DFT results

## Al₇BN₈ (No. 8), arsenic substituting for boron, ordered phase of the alloy, optimal growth conditions for incorporation, chemical potentials of 0 eV (As) and -1.72 eV (B) relative to their elemental references
r²SCAN with HSE06 band edges results
remark: the host itself is unstable; the chemical potentials are unsure; not checked against measurements
defect formation energy ΔHD,q (q = +2, EF = EV): -3.87 eV
defect formation energy ΔHD,q (q = +1, EF = EV): -0.97 eV
defect formation energy ΔHD,q (q = 0, EF = EV): 1.46 eV
defect formation energy ΔHD,q (q = -1, EF = EV): 5.53 eV
defect formation energy ΔHD,q (q = -2, EF = EV): 9.40 eV
formation energy (EF = Eg/2): 1.21 eV

## 3C-SiC (F-43m), interstitial B, in the growth that favours it most, with chemical potentials relative to the elements of -0.03 eV for B
r²SCAN with HSE06 band edges + a hydrogenic model with r²SCAN's band mass results
remark: a lower state may be missing; not checked against measurements
defect formation energy ΔHD,q (q = 0, EF = EV): 6.38 eV

## beta-Ga₂O₃ (No. 12), scandium substituting for gallium, Wyckoff 4i, first shell of 6 O, mean neighbour distance 2.00 Å, at the chemical-potential limit most favourable to the defect (Sc: -4.61 eV, Ga: -0.17 eV, zero = pure element)
r²SCAN with HSE06 band edges results
remark: not checked against measurements
defect formation energy ΔHD,q (q = 0, EF = EV): 0.28 eV
formation energy (EF = Eg/2): 0.28 eV

## zinc-blende InAs (No. 216), silicon at an interstitial site, dopant-favourable growth limit, μ_Si − μ_Si(elemental) = 0 eV
r²SCAN+rVV10 with HSE06 band edges + a hydrogenic model with r²SCAN's band mass results
remark: a lower state may be missing; not checked against measurements
defect formation energy ΔHD,q (q = +1, EF = EV): 2.23 eV
defect formation energy ΔHD,q (q = 0, EF = EV): 2.66 eV

## hexagonal La₂O₃, yttrium substituting for lanthanum, best-case growth conditions for incorporation, μ_Y = -0.51 eV and μ_La = 0 eV with the elemental standard states as zero
r²SCAN with HSE06 band edges results
remark: not checked against measurements
defect formation energy ΔHD,q (q = +2, EF = EV): -1.25 eV
defect formation energy ΔHD,q (q = 0, EF = EV): 0.38 eV
formation energy (EF = Eg/2): 0.38 eV

## ScAl₇N₈ (No. 8), cobalt substituting for aluminum, ordered alloy, 2a site coordinated by 4 N at an average distance of 1.91 Å, under the growth conditions most favorable for this defect, Δμ_Co = 0 eV and Δμ_Al = -2.23 eV relative to the elemental phases
r²SCAN with HSE06 band edges results
remark: the host itself is unstable; the chemical potentials are unsure; an unsure finite-size correction; not checked against measurements
defect formation energy ΔHD,q (q = -3, EF = EV): 15.36 eV

## 2H-MoS₂ (No. 194), lithium at an interstitial site, dopant-favourable growth limit, μ_Li − μ_Li(elemental) = -1.65 eV
r²SCAN+rVV10 with HSE06 band edges + a hydrogenic model with r²SCAN's band mass results
remark: a lower state may be missing; not checked against measurements
defect formation energy ΔHD,q (q = 0, EF = EV): 1.10 eV

## wurtzite AlN (No. 186), barium substituting for aluminum, best-case growth conditions for incorporation, μ_Ba = -0.48 eV and μ_Al = -2.23 eV with the elemental standard states as zero
r²SCAN with HSE06 band edges results
remark: not converged with the cell's size; not checked against measurements
defect formation energy ΔHD,q (q = +2, EF = EV): 4.20 eV
defect formation energy ΔHD,q (q = +1, EF = EV): 5.05 eV
defect formation energy ΔHD,q (q = -1, EF = EV): 7.67 eV
formation energy (EF = Eg/2): 4.87 eV

## zinc-blende ZnSe (No. 216), lithium substituting for zinc, best-case growth conditions for incorporation, μ_Li = -2.15 eV and μ_Zn = -1.7 eV with the elemental standard states as zero
r²SCAN with HSE06 band edges + a hydrogenic model with r²SCAN's band mass results
remark: not checked against measurements
defect formation energy ΔHD,q (q = 0, EF = EV): 1.09 eV

## alpha-AlF3 (R-3c), N on F's site, in the growth that favours it most, with chemical potentials relative to the elements of -1.03 eV for N and -4.43 eV for F
r²SCAN with HSE06 band edges results
remark: not checked against measurements
defect formation energy ΔHD,q (q = +1, EF = EV): 1.59 eV
defect formation energy ΔHD,q (q = 0, EF = EV): 4.31 eV
defect formation energy ΔHD,q (q = -1, EF = EV): 11.34 eV
formation energy (EF = Eg/2): 4.31 eV

## cubic Sc2O3 (Ia-3), Ge on Sc's site, on the 8a site with 6 O neighbours at a mean 2.12 Å, in the growth that favours it most, with chemical potentials relative to the elements of 0 eV for Ge and -5.41 eV for Sc
r²SCAN with HSE06 band edges results
remark: not checked against measurements
defect formation energy ΔHD,q (q = +1, EF = EV): -2.60 eV
defect formation energy ΔHD,q (q = 0, EF = EV): 2.00 eV
defect formation energy ΔHD,q (q = -1, EF = EV): 5.67 eV
formation energy (EF = Eg/2): 0.24 eV

## rutile TiO2 (P42/mnm), Pd on Ti's site, with the pure elements as reservoirs
DFT-HSE06 results
remark: a lower state may be missing; a hybrid suits this metal reservoir poorly; not checked against measurements
defect formation energy ΔHD,q (q = -4, EF = EV): 19.29 eV

## wurtzite CdSe (P63mc), Co on Cd's site, in the growth that favours it most, with chemical potentials relative to the elements of 0 eV for Co and -0.82 eV for Cd
r²SCAN+rVV10 with HSE06 band edges results
remark: not checked against measurements
defect formation energy ΔHD,q (q = +1, EF = EV): 0.21 eV
defect formation energy ΔHD,q (q = 0, EF = EV): 0.24 eV
defect formation energy ΔHD,q (q = -1, EF = EV): 2.32 eV
formation energy (EF = Eg/2): 0.24 eV

## ZnInGaO₄ (No. 160), calcium substituting for indium, best-case growth conditions for incorporation, μ_Ca = -5.47 eV and μ_In = -2.98 eV with the elemental standard states as zero
r²SCAN with HSE06 band edges + a polaron self-interaction correction results
remark: not checked against measurements
defect formation energy ΔHD,q (q = 0, EF = EV): 2.04 eV

## monoclinic HfO₂ (No. 14), potassium substituting for hafnium, best-case growth conditions for incorporation, μ_K = -2.19 eV and μ_Hf = -9.21 eV with the elemental standard states as zero
r²SCAN with HSE06 band edges results
remark: not checked against measurements
defect formation energy ΔHD,q (q = -1, EF = EV): 7.51 eV
defect formation energy ΔHD,q (q = -3, EF = EV): 10.50 eV
formation energy (EF = Eg/2): 1.98 eV

## Si2ON2 (Cmc21), In on Si's site, in the growth that favours it most, with chemical potentials relative to the elements of 0 eV for In and -1.69 eV for Si
r²SCAN with HSE06 band edges results
remark: not converged with the cell's size; an unsure finite-size correction; not checked against measurements
defect formation energy ΔHD,q (q = +3, EF = EV): 5.06 eV
defect formation energy ΔHD,q (q = -3, EF = EV): 17.51 eV
defect formation energy ΔHD,q (q = -4, EF = EV): 25.04 eV

## HfZrO4 (P-1), Ge on Zr's site, an ordered alloy, in the growth that favours it most, with chemical potentials relative to the elements of -3.38 eV for Ge and -9.04 eV for Zr
r²SCAN with HSE06 band edges + a polaron self-interaction correction results
remark: not checked against measurements
defect formation energy ΔHD,q (q = +1, EF = EV): 0.65 eV

## rhombohedral YOF (No. 166), silicon at an interstitial site, dopant-favourable growth limit, μ_Si − μ_Si(elemental) = 0 eV
r²SCAN with HSE06 band edges results
remark: a lower state may be missing; an unsure finite-size correction; not checked against measurements
defect formation energy ΔHD,q (q = +3, EF = EV): -5.32 eV

## ferroelectric LiNbO₃, boron substituting for oxygen, using elemental reference phases for the atomic chemical potentials
DFT-HSE06 results
remark: not checked against measurements
defect formation energy ΔHD,q (q = +3, EF = EV): -5.85 eV
defect formation energy ΔHD,q (q = +2, EF = EV): -1.45 eV
defect formation energy ΔHD,q (q = -1, EF = EV): 11.97 eV
defect formation energy ΔHD,q (q = -3, EF = EV): 21.46 eV

## alpha-quartz SiO2 (P3221), Be on Si's site, in the growth that favours it most, with chemical potentials relative to the elements of -4.91 eV for Be and -6.86 eV for Si
r²SCAN with HSE06 band edges results
remark: an unsure finite-size correction; not checked against measurements
defect formation energy ΔHD,q (q = -2, EF = EV): 10.74 eV

## h-BN (No. 194), carbon at an interstitial site, dopant-favourable growth limit, μ_C − μ_C(elemental) = 0 eV
r²SCAN+rVV10 with HSE06 band edges results
remark: a lower state may be missing; an unsure finite-size correction; not checked against measurements
defect formation energy ΔHD,q (q = +2, EF = EV): 3.96 eV

## anosovite-type Ta₃N₅, chromium at an interstitial site, Cr chemical potential of -0.73 eV relative to its elemental reference
r²SCAN with HSE06 band edges results
remark: a lower state may be missing; not checked against measurements
defect formation energy ΔHD,q (q = +4, EF = EV): -4.03 eV
defect formation energy ΔHD,q (q = +3, EF = EV): -3.60 eV
defect formation energy ΔHD,q (q = +2, EF = EV): -2.49 eV
defect formation energy ΔHD,q (q = +1, EF = EV): -0.40 eV
defect formation energy ΔHD,q (q = -2, EF = EV): 7.11 eV
formation energy (EF = Eg/2): -0.22 eV

## tetragonal PbTiO₃ (No. 99), phosphorus substituting for oxygen, substitution at the 1b Wyckoff site, 1-fold coordinated by titanium, mean distance 1.76 Å, chemical potentials set to those of the pure elements
DFT-HSE06 results
remark: not checked against measurements
defect formation energy ΔHD,q (q = -1, EF = EV): 7.33 eV

## polar orthorhombic ZrO₂, arsenic at an interstitial site, dopant-favourable growth limit, μ_As − μ_As(elemental) = 0 eV
r²SCAN with HSE06 band edges results
remark: a lower state may be missing; not checked against measurements
defect formation energy ΔHD,q (q = -2, EF = EV): 14.64 eV
formation energy (EF = Eg/2): 5.69 eV